Calculated properties

* the reaction MoCp2Cl2* + H* → MoCpCl2* + CpH* on Mo(110) precovered with 11.4 H per nm², 1.75 nm² cell: optB88-vdW//rev-vdW-DF2 (remark: the same calculation in rev-vdW-DF2 missed its lab check on clean surfaces' barriers; an adsorbed state may be short-lived; only an estimate, as no saddle converged) E<sub>act</sub> vs. separately adsorbed reactants 1.02 eV
* reaction Rh(acac)(cod)* + O* → Rh(acac)* + cyclo[CH(O)CH2CH2CHCHCH2CH2CH]* on Rh(211) precovered with 7.9 O per nm², 1.78 nm² cell, acac: acetylacetonate, cod: 1,5-cyclooctadiene: RPBE//rev-vdW-DF2 (remark: the surface itself rearranges; the layer rearranges into a higher form than its reference, and a lower one may exist; the barrier may be too high, as the path starts above the reactants' lowest state; the barrier may be too low, as DFT didn't follow the whole path; a lower path may have been missed; DFT didn't follow the whole path) E<sub>act</sub> vs. separately adsorbed reactants 4.84 eV
* reaction Hf(NH2)CpCl2* + H* → Hf(NH2)CpCl* + HCl* on Hf/N-terminated HfN(100): RPBE//rev-vdW-DF2 (remark: freeing the products takes more than this barrier; only an estimate, as no saddle converged; a reactant or product has no intact minimum) E<sub>act</sub> vs. separately adsorbed reactants 2.31 eV
* reaction Ru(CH2CHCHCH2)(PhEt)* + O* → Ru(cyclo[C(CH2CH2)CHCHCHCHCH])(CH2CHCHCH2)* + OH* on Ru(10-15) precovered with 5.9 O per nm², 1.69 nm² cell, PhEt: ethylbenzene: RPBE//rev-vdW-DF2 (remark: the layer rearranges into a higher form than its reference, and a lower one may exist; the search may have missed a lower arrangement of the layer; further bonds break past the saddle) E<sub>act</sub> vs. separately adsorbed reactants 2.11 eV
* elementary step W(CH<sub>3</sub>)<sub>6</sub>* + O* → W(CH<sub>2</sub>)(CH<sub>3</sub>)<sub>5</sub>* + OH* on W(110): rev-vdW-DF2 (remark: this method missed its lab check) E<sub>act</sub> vs. separately adsorbed reactants 1.15 eV
* reaction Ir(CH2CHCHCH2)(Cp)* + H* → Ir(CH2CHCHCH2)* + CpH* on Ir(100): optB88-vdW//rev-vdW-DF2 (remark: the same calculation in rev-vdW-DF2 missed its lab check; the path may rise further; only an estimate, as no saddle converged) E<sub>act</sub> vs. separately adsorbed reactants 0.71 eV
* reaction Ni(tmeda)Cl2* + Si* → Ni(tmeda)Cl* + SiCl* on Ni/Si-terminated NiSi(111) precovered with 2.6 Si per nm², 1.54 nm² cell, tmeda: tetramethylethylenediamine: r2SCAN+rVV10//rev-vdW-DF2 (remark: the same calculation in rev-vdW-DF2 missed its lab check on clean surfaces' barriers; an adsorbed state may be short-lived; further bonds break past the saddle) E<sub>act</sub> vs. separately adsorbed reactants 0.81 eV
* surface step Al(CH<sub>3</sub>)<sub>3</sub>Cl* + NiCl* → Al(CH<sub>3</sub>)<sub>2</sub>Cl* + Ni(CH<sub>3</sub>)Cl* on the aluminum-terminated (10-11) face of Ni<sub>2</sub>Al<sub>3</sub>: rev-vdW-DF2 (remark: this method missed its lab check; the barrier may be far too high, as the path may not begin at the reactant's lowest pose; only an estimate, as no saddle converged) E<sub>act</sub> vs. separately adsorbed reactants 1.32 eV